DFT (PBEsol) gives V4CN3 (Cmm2) (using the Ta4CN3 cell parameters) a calculated bandgap of 0.0 eV.
MACE-MPA-0 (machine-learned potential) gives MnCo5As (P4/mmm) a compression modulus of 152 GPa.